Au3Sn (P63/mmc), (10-12) surface / r²SCAN+rVV10 (remark: perhaps lowered by a distortion) / surface energy 0.89 J/m²